DFT results

tetragonal MgBeGe2P4 in I-4, No. 82 (-1.2% (001) biaxial strain) was studied in vdW-DF3-opt2, where its volume equals 19.5 Å³/atom.

LaNi4Zn in Cmmm was studied in SCAN+rVV10, where its volume equals 14.2 Å³/atom.

tetragonal ordered AlSb0.5As0.5 in P4/mmm, No. 123 was studied in PBEsol (remark: without LO-TO splitting), where its highest zone-center phonon frequency equals 275 cm-1.

Within PET-OMAD-S (machine-learned potential), LuY4 in I4/m is found to have a bulk modulus of 39 GPa.

trigonal Ta2Nb2CN in P3m1, No. 156 (+2% (0001) biaxial strain) was studied in r²SCAN, where its lattice constant a equals 3.179 Å, its lattice constant c equals 9.655 Å, its density equals 11.28 g/cm³, its mean distance to the nearest neighbour equals 2.193 Å, its shortest distance from Ta to its first shell of neighbours equals 2.173 Å and its longest distance from Ta to its first shell of neighbours equals 2.200 Å.

tetragonal TiAuIn2 in P4/mmm, No. 123 ([001] axis strained uniaxially by -1.2%) was studied in PET-OMat-S (machine-learned potential), where its energy relative to the unstrained cell equals 0.855 meV/atom and its uniaxial stress, positive in tension equals -1.027 GPa.

hexagonal YRu6P4 in P-6m2, No. 187 was studied in r²SCAN, where its theoretical band gap equals 0.00 eV.

monoclinic WTlOBr4 in C2/m, No. 12 (+1.6% (100) biaxial strain) was studied in v2-sregTM, where its density of states within about 0.2 eV of the Fermi level equals 0.896 states/eV per atom.

rock-salt GaN in Fm-3m was studied in r2SCAN+D3(BJ) (remark: doubtful: it includes the strain energy of another functional's geometry), where its energy relative to the wurtzite structure equals 375.4 meV/atom.

rhombohedral CsKS in R-3m, No. 166 was studied in HSE06, where its theoretical band gap equals 3.01 eV.

Within HSE06, W5TaAl2 in P-4m2 is found to have a formation energy of -0.12 eV/atom.

Within PBEsol, Mg2CdHgZn2Te6 in P2 (-1.2% biaxial strain in the (001) plane) is found to have a theoretical smallest direct gap of 0.496 eV.

monoclinic Na2TlInBr4 in P2/m, No. 10 ([100] axis strained uniaxially by -1.5%) was studied in HSE06 (remark: without LO-TO splitting), where its highest zone-center phonon frequency equals 145 cm-1.

Within PET-OMat-S (machine-learned potential), trigonal Li3LaBi2 in P-3m1, No. 164 (remark: without LO-TO splitting) is found to have a highest zone-center phonon frequency of 338 cm-1.

TiIr in Pm-3m was studied in LDA (remark: doubtful: it includes the strain energy of another functional's geometry), where its energy relative to the Cmmm structure equals 109.5 meV/atom.

tetragonal ordered In0.25Al0.75Sb in I4/mmm, No. 139 was studied in MS1, where its density of states within about 0.2 eV of the Fermi level equals 0.520 states/eV per atom.